[r²SCAN+rVV10 on rescaled PBEsol geometries] Ru (P6₃/mmc, no. 194), manganese as a solute on the (0001) face, unreconstructed stepped (011̄9) surface, terraces averaging 10.5 Å in width between alternating A- and B-type steps, Mn adatom bound to the A-type step (close-packed, square microfacet), 1 Mn per 8.1 Å of step length (remark: this functional magnetizes the slab): μ(Mn) = 3.9 Bohr magnetons
[GGA-PBEsol] W (Im3̄m, no. 229), manganese as a solute on the (110) face, stepped (5 4 1̄) surface without reconstruction, 11.6 Å terraces, steps parallel to [11̄1], one first-layer W at the terrace center replaced by Mn for every 8.2 Å of step: μ(Mn) = 2.3 Bohr magnetons
[RPBE on r²SCAN geometries] B₂Ti (P6/mmm, no. 191), vacancy-assisted Mn migration, on the Ti sublattice, in a pair with one Ti vacancy: local magnetic moment on Mn in the most stable configuration = 2.09 Bohr magnetons